DFT results

| crystal | system | functional | remark | theoretical band gap (counting any defect levels) [eV] |
|---|---|---|---|---|
| layered hexagonal (held flat) AlN with Mg on 12.5% of the cation sites and Zr on 12.5% of the cation sites, with the dopants filling adjacent basal planes in turn | supercell of Al₃₆Mg₆Zr₆N₄₈, σ_ij = 0 for all components | DFT (r2SCAN) | the same calculation in HSE06 missed its lab check | 2.79 |